{"compound": "BaAgAuSb2 (barium silver gold antimonide)", "space_group": "I-4m2, #119", "method": "r2SCAN+rVV10", "absorption of a small sphere in water (400 to 700 nm) [μm²/μm³]": 14, "absorption of a small sphere in water (700 to 1350 nm) [μm²/μm³]": 4.6}
{"compound": "intermetallic Mg2RhGa", "space_group": "P63/mmc, #194", "method": "r2SCAN", "absorption of a small sphere in water (400 to 700 nm) [μm²/μm³]": 23, "absorption of a small sphere in water (700 to 1350 nm) [μm²/μm³]": 7.4}
{"compound": "intermetallic YAg3", "space_group": "I4/mmm, #139", "method": "r2SCAN", "absorption of a small sphere in water (400 to 700 nm) [μm²/μm³]": 32, "absorption of a small sphere in water (700 to 1350 nm) [μm²/μm³]": 6.0}
{"compound": "intermetallic Mg2CuAu9", "space_group": "P4/mmm, #123", "method": "r2SCAN", "absorption of a small sphere in water (400 to 700 nm) [μm²/μm³]": 26, "absorption of a small sphere in water (700 to 1350 nm) [μm²/μm³]": 1.3}
{"compound": "LaIrCuGe2", "space_group": "I-4m2", "method": "r2SCAN", "absorption of a small sphere in water (400 to 700 nm) [μm²/μm³]": 17, "absorption of a small sphere in water (700 to 1350 nm) [μm²/μm³]": 8.7}
{"compound": "intermetallic Sc3Ir2Ga9", "space_group": "Immm, #71", "method": "r2SCAN", "absorption of a small sphere in water (400 to 700 nm) [μm²/μm³]": 11, "absorption of a small sphere in water (700 to 1350 nm) [μm²/μm³]": 3.6}
{"compound": "intermetallic TiRhCu", "space_group": "C2/c, #15", "method": "r2SCAN", "absorption of a small sphere in water (400 to 700 nm) [μm²/μm³]": 9.1, "absorption of a small sphere in water (700 to 1350 nm) [μm²/μm³]": 3.6}
{"compound": "intermetallic HfRhSn", "space_group": "P-62m, #189", "method": "r2SCAN", "absorption of a small sphere in water (400 to 700 nm) [μm²/μm³]": 9.3, "absorption of a small sphere in water (700 to 1350 nm) [μm²/μm³]": 4.0}
{"compound": "Sc6GeP2Te3", "space_group": "C2/m", "method": "r2SCAN", "absorption of a small sphere in water (400 to 700 nm) [μm²/μm³]": 13, "absorption of a small sphere in water (700 to 1350 nm) [μm²/μm³]": 6.2}
{"compound": "NbPd6Ag", "space_group": "P4/mmm", "method": "r2SCAN", "absorption of a small sphere in water (400 to 700 nm) [μm²/μm³]": 9.6, "absorption of a small sphere in water (700 to 1350 nm) [μm²/μm³]": 2.7}
{"compound": "In2CrCl4 (indium chromium chloride)", "space_group": "I4/mmm, #139", "method": "r2SCAN+U+rVV10", "absorption of a small sphere in water (400 to 700 nm) [μm²/μm³]": 2.0, "absorption of a small sphere in water (700 to 1350 nm) [μm²/μm³]": 5.2}
{"compound": "Sc2Ir5GeSi2", "space_group": "P4/mbm, #127", "method": "r2SCAN", "absorption of a small sphere in water (400 to 700 nm) [μm²/μm³]": 13, "absorption of a small sphere in water (700 to 1350 nm) [μm²/μm³]": 3.3}
{"compound": "intermetallic NdCuAl", "space_group": "P-62m, #189", "method": "r2SCAN", "absorption of a small sphere in water (400 to 700 nm) [μm²/μm³]": 15, "absorption of a small sphere in water (700 to 1350 nm) [μm²/μm³]": 5.1}
{"compound": "YNi2B", "space_group": "P6222", "method": "r2SCAN", "absorption of a small sphere in water (400 to 700 nm) [μm²/μm³]": 15, "absorption of a small sphere in water (700 to 1350 nm) [μm²/μm³]": 4.8}
{"compound": "Sc3AuN (scandium gold nitride)", "space_group": "R-3c, #167", "method": "r2SCAN", "absorption of a small sphere in water (400 to 700 nm) [μm²/μm³]": 16, "absorption of a small sphere in water (700 to 1350 nm) [μm²/μm³]": 7.7}
{"compound": "Y3Mo2N6", "space_group": "I4/mmm", "method": "r2SCAN", "absorption of a small sphere in water (400 to 700 nm) [μm²/μm³]": 11, "absorption of a small sphere in water (700 to 1350 nm) [μm²/μm³]": 17}